Computed values

compound; method; formation energy [eV/atom]
L21 ScNi2Sn; r2SCAN; -0.53